Relaxed structures from a DFT study of these cases:
- tricarbonyl(trimethylenemethane)ruthenium adsorbed on bare CoSi2(111), ending in a Si-Co-Si trilayer
- the reaction Ru(tmm)(CO)3 → Ru(tmm)(CO)2* + CO* (with further changes of bonds; Ru(tmm)(CO)3 = tricarbonyl(trimethylenemethane)ruthenium) on bare CoSi2(111), ending in a Si-Co-Si trilayer

They can include metastable forms and reference structures, such as a clean host or a free molecule. Learned potentials proposed many of the starting structures, and made any amorphous part.

A slab (C7Co27H6O3RuSi54), relaxed in r2SCAN+rVV10 with the first 27 atoms held:
98
Lattice="11.2586 0 0 -5.6293 9.7502 0 0 0 27.5" pbc="T T F"
Si 0 0 6
Si 3.753 0 6
Si 7.506 0 6
Si -1.876 3.25 6
Si 1.876 3.25 6
Si 5.629 3.25 6
Si -3.753 6.5 6
Si 0 6.5 6
Si 3.753 6.5 6
Co 0 2.167 6.766
Co 3.753 2.167 6.766
Co 7.506 2.167 6.766
Co -1.876 5.417 6.766
Co 1.876 5.417 6.766
Co 5.629 5.417 6.766
Co -3.753 8.667 6.766
Co 0 8.667 6.766
Co 3.753 8.667 6.766
Si 1.876 1.083 7.532
Si 5.629 1.083 7.532
Si 9.382 1.083 7.532
Si 0 4.333 7.532
Si 3.753 4.333 7.532
Si 7.506 4.333 7.532
Si -1.876 7.584 7.532
Si 1.876 7.584 7.532
Si 5.629 7.584 7.532
Si -0.023 2.15 9.042
Si 3.777 2.152 9.045
Si 7.517 2.168 9.04
Si -1.862 5.418 9.036
Si 1.876 5.439 9.042
Si 5.632 5.429 9.036
Si -3.753 8.665 9.039
Si 0.007 8.662 9.041
Si 3.755 8.665 9.036
Co 1.877 1.086 9.813
Co 0.009 4.327 9.813
Co 3.753 4.337 9.811
Co 7.519 4.345 9.83
Co -1.871 7.579 9.847
Co 5.674 1.06 9.913
Co 9.355 1.062 9.883
Co 1.877 7.605 9.879
Co 5.636 7.585 9.851
Si 5.64 3.265 10.518
Si 0.008 0 10.598
Si -1.869 3.247 10.578
Si 1.879 3.248 10.586
Si -3.742 6.507 10.628
Si 0.004 6.493 10.571
Si 3.758 6.5 10.588
Si -1.884 9.744 10.551
Si 1.896 9.732 10.732
Si 1.879 1.086 12.091
Si 0.009 4.323 12.09
Si 3.765 4.319 12.085
Si 7.53 4.386 12.106
Si 5.663 7.575 12.14
Si 5.7 1.024 12.24
Si 9.387 1.054 12.185
Si -1.863 7.579 12.155
Si 1.907 7.619 12.189
Co 3.755 0.014 12.806
Co 5.644 3.24 12.772
Co 0.03 6.498 12.839
Co 0.026 0.009 12.877
Co -1.867 3.249 12.852
Co 1.882 3.239 12.885
Co 3.77 6.474 12.862
Co -3.727 6.506 12.952
Co 1.924 9.741 13.253
Si 1.899 5.372 13.423
Si 0.011 2.178 13.509
Si 3.755 2.179 13.456
Si 7.504 2.306 13.527
Si -1.842 5.399 13.527
Si 5.643 5.388 13.507
Si -3.744 8.686 13.529
Si 3.897 8.595 13.623
Si -0.088 8.631 13.689
C 7.543 0.699 14.905
O 7.335 1.903 15.285
H 0.993 6.484 15.426
C -0.383 8.77 15.604
H 4.99 0.064 15.8
H -1.27 8.168 15.831
Ru 2.859 8.888 15.84
C 1.369 7.097 16.239
C 9.673 0.493 16.371
C 0.75 8.324 16.487
C 4.06 7.593 16.611
O 10.38 1.288 16.795
H 1.87 6.566 17.038
O 4.82 6.877 17.077
C 1.346 9.155 17.479
H 6.592 0.408 17.623
H 1.784 8.691 18.354

A slab (C7Co27H6O3RuSi54), relaxed in r2SCAN+rVV10 with the first 27 atoms held:
98
Lattice="11.2586 0 0 -5.6293 9.7502 0 0 0 27.5" pbc="T T F"
Si 0 0 6
Si 3.753 0 6
Si 7.506 0 6
Si -1.876 3.25 6
Si 1.876 3.25 6
Si 5.629 3.25 6
Si -3.753 6.5 6
Si 0 6.5 6
Si 3.753 6.5 6
Co 0 2.167 6.766
Co 3.753 2.167 6.766
Co 7.506 2.167 6.766
Co -1.876 5.417 6.766
Co 1.876 5.417 6.766
Co 5.629 5.417 6.766
Co -3.753 8.667 6.766
Co 0 8.667 6.766
Co 3.753 8.667 6.766
Si 1.876 1.083 7.532
Si 5.629 1.083 7.532
Si 9.382 1.083 7.532
Si 0 4.333 7.532
Si 3.753 4.333 7.532
Si 7.506 4.333 7.532
Si -1.876 7.584 7.532
Si 1.876 7.584 7.532
Si 5.629 7.584 7.532
Si 3.745 2.156 9.025
Si 7.545 2.163 9.032
Si -1.869 5.419 9.013
Si 1.85 5.408 9.04
Si 5.644 5.436 9.033
Si -3.737 8.648 9.038
Si 0.008 8.643 9.036
Si -0.014 2.202 9.053
Si 3.752 8.668 9.052
Co 1.875 1.08 9.828
Co 5.65 1.071 9.835
Co 3.741 4.316 9.82
Co 7.541 4.338 9.82
Co 5.647 7.596 9.829
Co 9.394 1.083 9.853
Co -0.026 4.373 9.911
Co -1.85 7.558 9.9
Co 1.857 7.56 9.882
Si 5.656 3.259 10.406
Si 3.758 0.001 10.457
Si 3.773 6.493 10.54
Si -0.001 0.005 10.628
Si 1.854 3.242 10.586
Si -3.751 6.496 10.626
Si 1.898 9.747 10.601
Si 9.377 3.229 10.66
Si -0.014 6.495 10.688
Si 5.68 1.034 12.143
Si 1.84 1.127 12.123
Si 3.704 4.332 12.113
Si 7.515 4.31 12.092
Si 1.799 7.515 12.147
Si 5.632 7.592 12.103
Si 9.368 1.062 12.155
Si -0.074 4.372 12.214
Si -1.837 7.524 12.219
Co 5.609 3.244 12.612
Co -1.904 9.739 12.673
Co 3.736 6.482 12.793
Co 1.816 3.277 12.875
Co 7.507 6.482 12.926
Co 1.897 9.641 12.887
Co 0.036 0.019 12.951
Co 9.323 3.216 12.98
Si 5.628 5.386 13.347
Si 3.739 2.18 13.433
Co -0.054 6.569 13.446
Si -3.76 8.65 13.469
Si 7.387 2.116 13.603
Si -0.032 2.169 13.571
Si -2.003 5.326 13.637
Si 1.897 5.342 13.586
Si 3.89 8.707 13.597
Si -0.047 8.878 13.778
Ru 2.285 7.517 14.745
C -0.393 6.488 15.15
C 4.134 2.227 15.371
C 5.302 1.395 15.549
C 6.623 1.977 15.52
H 4.276 3.282 15.603
C -0.554 9.711 15.555
H -1.601 9.461 15.729
H 3.235 1.827 15.843
H 6.645 3.017 15.849
C 3.315 6.344 15.77
H 7.389 1.383 16.012
O -0.641 6.467 16.281
C 2.185 8.555 16.315
H 0.074 9.171 16.255
O 3.96 5.686 16.461
O 2.292 9.118 17.314

A slab (C7Co27H6O3RuSi54), relaxed in r2SCAN+rVV10 with the first 27 atoms held:
98
Lattice="11.2586 0 0 -5.6293 9.7502 0 0 0 27.5" pbc="T T F"
Si 0 0 6
Si 3.753 0 6
Si 7.506 0 6
Si -1.876 3.25 6
Si 1.876 3.25 6
Si 5.629 3.25 6
Si -3.753 6.5 6
Si 0 6.5 6
Si 3.753 6.5 6
Co 0 2.167 6.766
Co 3.753 2.167 6.766
Co 7.506 2.167 6.766
Co -1.876 5.417 6.766
Co 1.876 5.417 6.766
Co 5.629 5.417 6.766
Co -3.753 8.667 6.766
Co 0 8.667 6.766
Co 3.753 8.667 6.766
Si 1.876 1.083 7.532
Si 5.629 1.083 7.532
Si 9.382 1.083 7.532
Si 0 4.333 7.532
Si 3.753 4.333 7.532
Si 7.506 4.333 7.532
Si -1.876 7.584 7.532
Si 1.876 7.584 7.532
Si 5.629 7.584 7.532
Si 0.006 2.17 9.033
Si 3.752 2.171 9.024
Si 7.525 2.156 9.03
Si -1.857 5.399 9.05
Si 1.879 5.411 9.022
Si 0.005 8.67 9.033
Si 3.748 8.66 9.044
Si 5.59 5.418 9.055
Si -3.762 8.693 9.053
Co 5.643 1.1 9.801
Co 9.41 1.071 9.845
Co 7.491 4.321 9.805
Co -1.877 7.581 9.831
Co 1.874 7.571 9.822
Co 1.877 1.114 9.886
Co 0.033 4.322 9.895
Co 3.718 4.313 9.889
Co 5.619 7.6 9.871
Si 3.772 0.005 10.532
Si 9.373 3.249 10.547
Si 7.505 6.488 10.524
Si 5.621 3.25 10.615
Si -0.001 6.502 10.623
Si 3.744 6.502 10.615
Si 1.883 9.745 10.563
Si 0.016 0.003 10.662
Si 1.873 3.243 10.657
Si 9.4 1.042 12.132
Si 5.669 1.081 12.062
Si 7.475 4.313 12.085
Si -1.87 7.574 12.134
Si 1.838 7.588 12.085
Si 1.884 1.126 12.197
Si 0.048 4.325 12.195
Si 3.697 4.312 12.184
Si 5.616 7.62 12.198
Co 3.779 0.006 12.777
Co 9.344 3.251 12.809
Co 7.485 6.472 12.778
Co 1.884 9.745 12.839
Co 5.615 3.252 12.922
Co -0.01 6.488 12.934
Co 3.725 6.505 12.901
Co 0.06 0.007 13.063
Si 3.867 2.079 13.518
Si 7.485 2.149 13.516
Co 1.911 3.215 13.476
Si -1.903 5.397 13.478
Si 5.612 5.413 13.491
Si 0.013 8.682 13.512
Si -0.176 2.266 13.603
Si 1.869 5.523 13.593
Si -3.637 8.611 13.649
Si 3.665 8.629 13.587
C 10.749 0.053 14.801
C 2.388 3.605 15.112
O 4.11 9.175 15.27
Ru 0.86 1.278 15.447
C -3.399 8.204 15.538
H -2.399 7.769 15.627
H -4.127 7.433 15.796
H 3.872 0.657 15.87
O 2.786 3.931 16.151
C -3.56 9.387 16.443
C 2.965 0.703 16.459
C 0.011 2.43 16.616
H 5.713 8.824 17.117
C -4.788 9.597 17.139
H 2.935 1.428 17.263
O -0.585 3.103 17.334
H 0.857 0.444 18.042

A slab (C7Co27H6O3RuSi54), relaxed in r2SCAN+rVV10 with the first 27 atoms held:
98
Lattice="11.2586 0 0 -5.6293 9.7502 0 0 0 27.5" pbc="T T F"
Si 0 0 6
Si 3.753 0 6
Si 7.506 0 6
Si -1.876 3.25 6
Si 1.876 3.25 6
Si 5.629 3.25 6
Si -3.753 6.5 6
Si 0 6.5 6
Si 3.753 6.5 6
Co 0 2.167 6.766
Co 3.753 2.167 6.766
Co 7.506 2.167 6.766
Co -1.876 5.417 6.766
Co 1.876 5.417 6.766
Co 5.629 5.417 6.766
Co -3.753 8.667 6.766
Co 0 8.667 6.766
Co 3.753 8.667 6.766
Si 1.876 1.083 7.532
Si 5.629 1.083 7.532
Si 9.382 1.083 7.532
Si 0 4.333 7.532
Si 3.753 4.333 7.532
Si 7.506 4.333 7.532
Si -1.876 7.584 7.532
Si 1.876 7.584 7.532
Si 5.629 7.584 7.532
Si -0.008 2.171 9.038
Si 3.75 2.165 9.034
Si 7.5 2.16 9.029
Si -1.877 5.418 9.029
Si 1.849 5.407 9.045
Si 5.649 5.4 9.048
Si -3.735 8.67 9.04
Si 0 8.661 9.032
Si 3.753 8.681 9.048
Co 5.621 1.075 9.82
Co 3.744 4.331 9.834
Co -1.866 7.575 9.846
Co 1.874 7.577 9.834
Co 5.652 7.581 9.813
Co 1.872 1.092 9.851
Co 9.381 1.107 9.874
Co -0.032 4.323 9.893
Co 7.538 4.313 9.869
Si 5.633 3.241 10.6
Si 1.872 3.251 10.6
Si -3.737 6.493 10.617
Si 0.005 6.505 10.649
Si 3.768 6.506 10.572
Si -5.625 9.746 10.59
Si -1.878 9.743 10.619
Si 1.874 9.749 10.612
Si 9.385 3.239 10.716
Si 1.865 1.101 12.149
Si 5.6 1.059 12.08
Si 3.776 4.338 12.117
Si -1.853 7.581 12.133
Si 1.888 7.596 12.113
Si 5.673 7.579 12.092
Si 9.388 1.096 12.172
Si -0.048 4.315 12.185
Si 7.523 4.307 12.154
Co 1.854 3.294 12.882
Co 5.635 3.251 12.893
Co -3.736 6.475 12.915
Co 3.813 6.528 12.853
Co -1.898 9.741 12.927
Co 1.875 9.748 12.904
Co 5.628 9.735 12.868
Co 0.013 6.501 12.96
Co 9.387 3.223 13.275
Si 3.787 2.15 13.487
Si 7.38 2.088 13.53
Si 5.629 5.413 13.542
Si 1.984 5.494 13.473
Si -3.763 8.648 13.534
Si 0.002 8.712 13.543
Si 3.755 8.668 13.53
Si -1.885 5.485 13.626
Si 0.108 2.074 13.755
C 8.976 3.03 14.947
Ru 0.489 5.051 15.285
H 2.933 3.42 15.567
H 1.435 1.266 15.659
C 0.577 1.946 15.662
C -1.312 5.874 15.651
O 8.714 2.916 16.074
C 1.248 6.501 16.093
H -0.257 1.439 16.15
C 2.177 3.867 16.199
C 0.942 3.195 16.413
O -1.93 6.451 16.456
O 1.736 7.381 16.646
H 2.564 4.498 16.99
C 0.03 3.907 17.213
H -0.972 3.538 17.367
H 0.408 4.592 17.961

A slab (C7Co27H6O3RuSi54), relaxed in r2SCAN+rVV10 with the first 27 atoms held:
98
Lattice="11.2586 0 0 -5.6293 9.7502 0 0 0 27.5" pbc="T T F"
Si 0 0 6
Si 3.753 0 6
Si 7.506 0 6
Si -1.876 3.25 6
Si 1.876 3.25 6
Si 5.629 3.25 6
Si -3.753 6.5 6
Si 0 6.5 6
Si 3.753 6.5 6
Co 0 2.167 6.766
Co 3.753 2.167 6.766
Co 7.506 2.167 6.766
Co -1.876 5.417 6.766
Co 1.876 5.417 6.766
Co 5.629 5.417 6.766
Co -3.753 8.667 6.766
Co 0 8.667 6.766
Co 3.753 8.667 6.766
Si 1.876 1.083 7.532
Si 5.629 1.083 7.532
Si 9.382 1.083 7.532
Si 0 4.333 7.532
Si 3.753 4.333 7.532
Si 7.506 4.333 7.532
Si -1.876 7.584 7.532
Si 1.876 7.584 7.532
Si 5.629 7.584 7.532
Si 3.761 2.15 9.045
Si -0.001 2.151 9.042
Si 7.511 2.163 9.038
Si -1.883 5.418 9.041
Si 1.879 5.415 9.049
Si 5.647 5.417 9.045
Si -3.749 8.662 9.031
Si -0.005 8.671 9.042
Si 3.765 8.674 9.042
Co 1.88 1.064 9.834
Co -0.004 4.326 9.845
Co 3.764 4.326 9.847
Co -1.885 7.588 9.834
Co 1.88 7.589 9.845
Co 5.645 7.588 9.835
Co 5.638 1.079 9.851
Co 9.384 1.082 9.855
Co 7.513 4.327 9.851
Si 1.879 3.236 10.565
Si 5.643 3.242 10.641
Si -3.748 6.495 10.64
Si -0.005 6.502 10.576
Si 3.764 6.503 10.57
Si -5.627 9.747 10.643
Si -1.869 9.747 10.64
Si 7.511 0.004 10.652
Si 9.38 3.242 10.652
Si 1.883 1.054 12.121
Si 5.643 1.074 12.144
Si 9.39 1.078 12.148
Si 7.519 4.325 12.144
Si -1.886 7.587 12.123
Si 5.655 7.589 12.124
Si -0.003 4.323 12.152
Si 3.775 4.321 12.157
Si 1.883 7.59 12.151
Co 1.884 3.229 12.831
Co -0.007 6.503 12.845
Co 3.771 6.501 12.838
Co 5.641 3.243 12.944
Co -3.746 6.502 12.941
Co -5.616 9.741 12.946
Co -1.875 9.742 12.942
Co -1.867 3.246 12.96
Co 1.884 9.743 12.96
Si 3.754 2.158 13.548
Si 1.88 5.411 13.539
Si 5.636 5.418 13.55
Si 0.013 2.158 13.562
Si 7.511 2.163 13.607
Si -1.874 5.423 13.567
Si -3.746 8.663 13.612
Si -0.004 8.66 13.568
Si 3.765 8.657 13.565
C 1.763 5.462 15.62
H 0.807 4.954 15.754
H 1.719 6.543 15.758
C 2.93 4.789 16.192
H 1.91 2.897 16.423
H 4.058 6.619 16.409
C 2.768 3.484 16.727
C 3.981 5.584 16.719
H 3.647 2.923 17.021
H 4.907 5.105 17.012
Ru 2.333 5.141 18.187
C 2.202 6.908 18.949
C 0.74 4.374 18.96
O -0.175 3.879 19.431
O 2.172 7.95 19.417
C 3.471 4.49 19.51
O 4.18 4.086 20.312

A slab (C7Co27H6O3RuSi54), relaxed in r2SCAN+rVV10 with the first 27 atoms held:
98
Lattice="11.2586 0 0 -5.6293 9.7502 0 0 0 27.5" pbc="T T F"
Si 0 0 6
Si 3.753 0 6
Si 7.506 0 6
Si -1.876 3.25 6
Si 1.876 3.25 6
Si 5.629 3.25 6
Si -3.753 6.5 6
Si 0 6.5 6
Si 3.753 6.5 6
Co 0 2.167 6.766
Co 3.753 2.167 6.766
Co 7.506 2.167 6.766
Co -1.876 5.417 6.766
Co 1.876 5.417 6.766
Co 5.629 5.417 6.766
Co -3.753 8.667 6.766
Co 0 8.667 6.766
Co 3.753 8.667 6.766
Si 1.876 1.083 7.532
Si 5.629 1.083 7.532
Si 9.382 1.083 7.532
Si 0 4.333 7.532
Si 3.753 4.333 7.532
Si 7.506 4.333 7.532
Si -1.876 7.584 7.532
Si 1.876 7.584 7.532
Si 5.629 7.584 7.532
Si 3.755 2.149 9.044
Si -0.006 2.168 9.04
Si 7.511 2.165 9.038
Si -1.879 5.416 9.04
Si 1.873 5.414 9.045
Si 5.649 5.416 9.04
Si -3.744 8.661 9.037
Si -0.005 8.664 9.044
Si 3.753 8.672 9.044
Co 1.873 1.069 9.826
Co 9.383 1.084 9.841
Co 3.762 4.326 9.835
Co 7.513 4.327 9.846
Co -1.876 7.583 9.849
Co 5.645 7.584 9.832
Co 5.637 1.074 9.851
Co -0.001 4.338 9.853
Co 1.866 7.581 9.862
Si 3.764 6.499 10.533
Si 7.511 0 10.626
Si 1.877 3.24 10.557
Si 5.646 3.242 10.615
Si 9.384 3.243 10.643
Si -3.747 6.493 10.635
Si -0.01 6.499 10.622
Si -1.872 9.747 10.605
Si 5.627 9.748 10.623
Si 1.877 1.061 12.108
Si 5.642 1.079 12.149
Si 9.391 1.081 12.127
Si 3.796 4.301 12.125
Si 7.512 4.319 12.129
Si 5.658 7.581 12.12
Si -0.018 4.352 12.152
Si -1.876 7.577 12.152
Si 1.848 7.581 12.16
Co 1.868 3.24 12.828
Co 3.76 6.49 12.794
Co 5.641 3.233 12.919
Co -3.742 6.499 12.937
Co -5.62 9.748 12.923
Co -1.866 9.732 12.896
Co 1.879 9.736 12.927
Co -1.86 3.242 12.95
Co -0.036 6.522 13.036
Si 3.726 2.164 13.498
Si 1.93 5.37 13.463
Si 5.631 5.42 13.543
Si 3.778 8.656 13.503
Si 0.01 2.151 13.55
Si 7.527 2.163 13.574
Si -1.93 5.366 13.581
Si -3.773 8.673 13.56
Si 0.015 8.723 13.704
C 0.48 6.627 14.812
O 1.501 5.85 15.104
C 5.408 0.206 16.087
O 5.35 1.346 16.174
Ru -0.062 8.056 16.27
C -1.925 7.651 16.395
H 2.714 7.415 16.478
O -3.004 7.398 16.68
C 2.088 8.134 16.988
H 2.481 9.139 17.084
H 1.066 5.623 17.233
C 0.508 6.417 17.706
C 1.135 7.677 17.944
H -0.312 6.125 18.351
C 0.215 8.666 18.417
H 0.554 9.686 18.54
H -0.614 8.358 19.042

A slab (C7Co27H6O3RuSi54), relaxed in r2SCAN+rVV10 with the first 27 atoms held:
98
Lattice="11.2586 0 0 -5.6293 9.7502 0 0 0 27.5" pbc="T T F"
Si 0 0 6
Si 3.753 0 6
Si 7.506 0 6
Si -1.876 3.25 6
Si 1.876 3.25 6
Si 5.629 3.25 6
Si -3.753 6.5 6
Si 0 6.5 6
Si 3.753 6.5 6
Co 0 2.167 6.766
Co 3.753 2.167 6.766
Co 7.506 2.167 6.766
Co -1.876 5.417 6.766
Co 1.876 5.417 6.766
Co 5.629 5.417 6.766
Co -3.753 8.667 6.766
Co 0 8.667 6.766
Co 3.753 8.667 6.766
Si 1.876 1.083 7.532
Si 5.629 1.083 7.532
Si 9.382 1.083 7.532
Si 0 4.333 7.532
Si 3.753 4.333 7.532
Si 7.506 4.333 7.532
Si -1.876 7.584 7.532
Si 1.876 7.584 7.532
Si 5.629 7.584 7.532
Si -0.023 2.148 9.047
Si 7.517 2.168 9.03
Si -1.908 5.384 9.008
Si 1.944 5.424 9.037
Si 5.653 5.423 9.029
Si -3.804 8.69 9.022
Si 0.031 8.711 9.029
Si 3.739 8.652 9.049
Si 3.821 2.197 9.06
Co -1.921 7.613 9.75
Co 1.893 1.113 9.787
Co 0.038 4.336 9.825
Co 7.517 4.323 9.831
Co 5.614 7.58 9.845
Co 9.36 1.058 9.887
Co 3.796 4.365 9.9
Co 5.686 1.066 9.963
Co 1.873 7.573 10.021
Si -0.085 6.517 10.241
Si -1.901 9.745 10.485
Si 0.038 0.012 10.572
Si -1.848 3.244 10.613
Si 1.913 3.249 10.556
Si -3.744 6.505 10.589
Si 5.674 3.264 10.677
Si 3.802 6.51 10.729
Si 1.927 9.747 10.737
Si -1.805 7.609 12.027
Si 2.027 1.145 12.072
Si 0.104 4.26 12.124
Si 7.6 4.365 12.09
Si 5.725 7.582 12.121
Si 9.437 1.093 12.196
Si 3.905 4.406 12.209
Si 5.846 1.112 12.284
Si 2.055 7.685 12.342
Co 0.15 6.488 12.382
Co 3.918 0.023 12.742
Co 0.181 0.07 12.827
Co 2.02 3.305 12.848
Co -1.759 3.262 12.912
Co -3.624 6.553 12.892
Co 5.769 3.284 12.975
Co 3.856 6.532 13.106
Si -1.747 5.453 13.34
Si -3.608 8.726 13.449
Co 1.979 9.733 13.443
Si 0.138 2.188 13.52
Si 3.862 2.173 13.502
Si 5.823 5.441 13.582
Si -0.003 8.486 13.583
Si 4.11 8.774 13.604
Si 7.65 2.31 13.651
Si 1.856 5.478 13.663
C 7.216 0.348 15.107
H 0.058 5.04 15.305
H -1.209 7.198 15.282
C 1.014 5.568 15.44
C -0.293 7.799 15.367
Ru 3.019 7.793 15.376
C 0.798 6.954 15.951
H -0.512 8.639 16.027
O 6.793 0.701 16.133
H 1.633 4.992 16.131
C 4.036 6.395 16.051
C 3.835 9.007 16.522
O 4.628 5.591 16.624
C 1.484 7.4 17.07
O 4.395 9.723 17.221
H 1.202 8.34 17.527
H 2.011 6.697 17.703

A slab (C7Co27H6O3RuSi54), relaxed in r2SCAN+rVV10 with the first 27 atoms held:
98
Lattice="11.2586 0 0 -5.6293 9.7502 0 0 0 27.5" pbc="T T F"
Si 0 0 6
Si 3.753 0 6
Si 7.506 0 6
Si -1.876 3.25 6
Si 1.876 3.25 6
Si 5.629 3.25 6
Si -3.753 6.5 6
Si 0 6.5 6
Si 3.753 6.5 6
Co 0 2.167 6.766
Co 3.753 2.167 6.766
Co 7.506 2.167 6.766
Co -1.876 5.417 6.766
Co 1.876 5.417 6.766
Co 5.629 5.417 6.766
Co -3.753 8.667 6.766
Co 0 8.667 6.766
Co 3.753 8.667 6.766
Si 1.876 1.083 7.532
Si 5.629 1.083 7.532
Si 9.382 1.083 7.532
Si 0 4.333 7.532
Si 3.753 4.333 7.532
Si 7.506 4.333 7.532
Si -1.876 7.584 7.532
Si 1.876 7.584 7.532
Si 5.629 7.584 7.532
Si 7.554 2.15 9.021
Si 3.702 2.209 9.042
Si -1.838 5.383 9.021
Si 1.883 5.422 9.044
Si 0.04 8.644 9.001
Si -3.815 8.69 9.042
Si 3.752 8.659 9.044
Si 0.02 2.155 9.054
Si 5.556 5.459 9.074
Co 5.643 1.099 9.751
Co 7.506 4.333 9.757
Co -1.883 7.564 9.751
Co 1.872 7.586 9.831
Co 9.405 1.065 9.862
Co 0.028 4.323 9.862
Co 3.714 4.324 10.028
Co 5.618 7.622 10.028
Co 1.875 1.084 10.062
Si -1.814 9.714 10.26
Si 5.668 3.234 10.415
Si -3.719 6.475 10.415
Si 9.368 3.258 10.51
Si 7.481 0.015 10.59
Si -0.026 6.514 10.589
Si 3.685 6.54 10.722
Si 11.203 0.05 10.761
Si 1.806 3.273 10.761
Si 5.518 1.175 12.024
Si 7.263 4.474 12.03
Si -2.012 7.634 12.023
Si 1.724 7.672 12.091
Si 9.248 1.132 12.151
Si -0.109 4.425 12.151
Si 3.423 4.453 12.346
Si 5.361 7.81 12.346
Co 3.566 0.108 12.395
Si 1.629 1.226 12.391
Co 5.366 3.375 12.652
Co 9.1 3.413 12.744
Co 7.266 6.666 12.651
Co 7.324 0.127 12.892
Co -0.201 6.594 12.892
Co 3.535 6.626 13.028
Si -0.194 8.779 13.322
Co 11.089 0.12 13.372
Si 7.262 2.314 13.399
Co 1.688 3.337 13.371
Si 5.457 5.517 13.422
Si -2.126 5.554 13.399
Si 3.689 2.098 13.601
Si -0.471 2.439 13.571
Si -3.725 8.756 13.601
Si 1.64 5.637 13.678
Si 3.444 8.762 13.678
H 4.901 0.768 15.285
Ru 0.795 1.709 15.285
C 1.971 3.412 15.304
H -1.967 8.371 15.285
C 5.536 9.587 15.303
C 3.984 1.364 15.376
C -2.943 8.868 15.375
C 2.871 0.509 15.912
H 4.192 2.187 16.06
O 2.55 4.048 16.105
H -3.551 8.276 16.06
O 5.275 8.769 16.105
C -0.331 2.357 16.597
C 2.149 0.925 17.019
O -1.053 2.773 17.387
H 1.527 0.219 17.554
H 2.45 1.817 17.554
